{"formula": "C12H19NO6", "sg": "P21", "xc": "HSE06", "theoretical minimum direct band gap [eV]": 5.09, "theoretical SOC-corrected band gap [eV]": 5.09}
{"formula": "ZrAs2O7", "sg": "Pnnm", "xc": "r2SCAN", "ΔHf [eV atom⁻¹]": -2.0}